Task: estimate the r²SCAN result for the coincidence interface of tetragonal MoSi2(110) with bcc Ta(110) (CSL-type match of 3:7 surface cells, in-plane rotation 24.7°, Ta strain 1.4% and -3.1%) (remark: not checked against measurements; an idealized interface).
Answer: W_sep, cleavage plane in MoSi₂ behind its interfacial layer 3.89 J/m²